We ran rev-vdW-DF2 on hexagonal Ti₂RhPtPb₂ (No. 187) and found that its formation energy is -0.25 eV per atom. When Ag4I3Cl (Pm-3m) is calculated with DFT-PBEsol, the formation energy is -0.32 eV per atom.